Simulation summary

Crystal	Symmetry	Case	Functional	Remark	Electron affinity [eV]
HgSO4	-	Au substituting for Hg in a sheet, 1 in 4	revPBE+D3(BJ)	-	6.38
monoclinic Sb$_{4}$Se$_{3}$Te$_{3}$	Cm	2D sheet, 2 layers	r²SCAN+rVV10	doubtful	4.33